ZrSe2 (P21/c) by MACE-MPA-0 (machine-learned potential) (remark: doubtful: it includes the strain energy of another functional's geometry) -> formation energy per atom -1.2 eV atom⁻¹
ordered Sc0.5Ga0.5NO4 (P-4, No. 81) by PBEsol -> formation energy per atom -1.0 eV atom⁻¹
Mo5Ge3 (I4/mcm, No. 140) by PET-OMAD-S (machine-learned potential) -> formation energy per atom -0.2 eV atom⁻¹
NbSe2F (P212121, No. 19) by SevenNet-l3i5 (machine-learned potential) -> formation energy per atom -1.2 eV atom⁻¹
Ga2AlNP2 (Imm2, No. 44) by PBE -> formation energy per atom -0.4 eV atom⁻¹
Nb2TiVO8 (Cm, No. 8) by PBEsol -> formation energy per atom -2.7 eV atom⁻¹
ordered In0.2Ga0.6Al0.2N (Imm2, No. 44) by PBEsol (remark: doubtful: it includes the strain energy of another functional's geometry) -> formation energy per atom -0.6 eV atom⁻¹
NbSiC2 (P3m1, No. 156) by WC (remark: doubtful: it includes the strain energy of another functional's geometry) -> formation energy per atom 0.0 eV atom⁻¹
MnFe2Co3 (Cmmm, No. 65) by PET-OMat-S (machine-learned potential) -> formation energy per atom -0.1 eV atom⁻¹
ordered LiMg0.5Hg0.5 (Fm-3m, No. 225) by PBE -> formation energy per atom -0.3 eV atom⁻¹
Mg2MnVF10 (P21/c) by PBE+U -> formation energy per atom -3.3 eV atom⁻¹
ordered SrZr0.5Ti0.5O3 (Amm2, No. 38) by PBEsol -> formation energy per atom -3.3 eV atom⁻¹
AlLuO3 (P3m1) by PBE+D3(BJ) -> formation energy per atom -3.2 eV atom⁻¹
TiGe (I-4m2, No. 119) by PBEsol -> formation energy per atom -0.4 eV atom⁻¹
LiOsO3 (R-3c, No. 167) by r2SCAN+D3(BJ) -> formation energy per atom -1.5 eV atom⁻¹
AgAsSe2 (P3m1, No. 156) by SevenNet-l3i5 (machine-learned potential) -> formation energy per atom 0.0 eV atom⁻¹; vs lab value: AgAsSe2 (phase not stated): formation enthalpy -0.141 eV/atom (298 K, EMF)
Sc2Ge2S5 (P-3m1) by vdW-DF-cx (remark: doubtful: it includes the strain energy of another functional's geometry) -> formation energy per atom -1.4 eV atom⁻¹
ordered ScIn0.5Ga0.5O3 (P1, No. 1), P1 order with 57% unlike pairs by PBEsol (remark: doubtful: it includes the strain energy of another functional's geometry) -> formation energy per atom -2.6 eV atom⁻¹
Li3FeN2 (Ibam) by rSCAN (remark: doubtful: it includes the strain energy of another functional's geometry) -> formation energy per atom -0.5 eV atom⁻¹
ordered In0.75Ga0.25P0.75As0.25 (Amm2, No. 38) by PET-OMAD-S (machine-learned potential) -> formation energy per atom -0.2 eV atom⁻¹
HfTaVC3 (C2/c, No. 15) by PBE -> formation energy per atom -0.6 eV atom⁻¹
SbFeO3 (P4mm, No. 99) by rev-vdW-DF2 -> formation energy per atom -1.3 eV atom⁻¹
InCuO (Cmme, No. 67) by MACE-MPA-0 (machine-learned potential) -> formation energy per atom -0.5 eV atom⁻¹
rhombohedral LaAlO3 by MACE-MPA-0+D3(BJ) (machine-learned potential) -> formation energy per atom -3.6 eV atom⁻¹; vs lab value: formation enthalpy -1801.6 kJ/mol (perovskite, 298 K)